Simulation summary

α-cristobalite SiO2(101) with 4.9 Q3 silanols (single Si-OH) per nm², reaction O-WF5* + ZnEt2 → O-WEtF4* + ZnEtF (ligand swap with a co-reactant; following O-H* + WF6 → O-WF5* + HF; the grafted W is bonded to one O of the surface), 1.63 nm² cell | HSE06-D3(BJ)//r2SCAN+rVV10 (remark: not checked against measurements) | adsorption energy before reaction (negative if bound): -0.77 eV | reaction energy (from the separated reactants to the separated products): 0.36 eV | reaction energy (from the separated reactants to the separated products, at the best site found): 0.25 eV | reaction energy (from the separated reactants to the adsorbed products, before desorption): -1.18 eV | desorption energy of the gaseous product: 1.54 eV
H/Si(110) at a coverage of one H on every top-layer Si atom, etch step (*Si)(*SiH)SiF2 + H2O(g) → (*SiH)SiF2(OH) + *SiH (H2O breaking the Si-Si back bond; once the site has reacted with 1 HF), 1.25 nm² cell | HSE06-D3(BJ)//r2SCAN+rVV10 (remark: not checked against measurements) | adsorption energy before reaction (negative if bound): -0.21 eV | reaction energy (from the separated reactants to the product): -1.40 eV
Si0.5Ge0.5(100)(2×1) with one H per dimer atom, etch step (*Ge)2(*SiH)GeH + CF3(g) → (*Ge)2(*SiH)Ge• + CHF3(g) (CF3• taking H), 1.22 nm² cell | r2SCAN+rVV10 (remark: not checked against measurements; one random arrangement of the alloy) | adsorption energy before reaction (negative if bound): -0.19 eV | reaction energy (from the separated reactants to the separated products): -1.45 eV | reaction energy (from the separated reactants to the adsorbed products, before desorption): -1.62 eV | desorption energy of the gaseous product: 0.18 eV